PBEsol ΔSCF on r²SCAN+rVV10 geometries predicts that an Al atom (in C2H6Al; bonded to 2 C, and to 5 Cu of the surface) of the adsorbed product of the step AlMe3 → AlMe2* + Me* on clean Cu(110) surface (at a coverage of 0.93/nm²) (remark: its lab check passed, but had no case like this; its calibration, in a metal, may not carry over; the product may have lower forms) has an Al 2p3/2 binding energy (referenced to the Fermi level, calibrated to one measured line) of 72.64 eV.
HSE06 ΔSCF on r²SCAN+rVV10 geometries predicts that an Al atom (bonded to H and 2 C, and to O of the surface) of intact adsorbed AlHMe2 on non-crystalline HfO2 carrying 6.7 OH per nm² of surface (at a coverage of 0.84/nm²) (remark: its lab check passed, but had no case like this; one small patch, and a learned potential made the glass; its calibration, in a metal, may not carry over) has a binding energy E_b of the aluminum 2p3/2 level with respect to the vacuum level of the surface without adsorbates (calibrated to one measured line) of 76.97 eV.